DFT results

When the Nb–F complex (Nb_{Hf}–F_{i}) in monoclinic HfO2 (charge -1, spin 1/2, about C1 symmetry, nucleus: O with 2 Hf at 2.04 to 2.05 Å and 1 Nb at 2.09 Å, 2.09 Å from the atom with the most spin) is calculated with DFT-HSE06 (remark: the sign means little, as η is near 1), the CQ(¹⁷O) is 1.51 MHz and the nuclear quadrupole coupling asymmetry η is 0.98.